Calculated properties

Within rev-vdW-DF2, RhCp(CO) adsorbed on Rh(111) is found to have a shortest rhodium-rhodium bond from adsorbate to surface of 2.52 Å, a smallest bond length between C of the adsorbate and Rh of the surface of 1.97 Å, a longest intra-adsorbate Rh-C bond length of 2.52 Å, an internal Rh-H bond length of the adsorbate of 2.01 Å, a maximum C–C bond distance in the adsorbate of 1.49 Å and an internal C-O bond length of the adsorbate of 1.19 Å.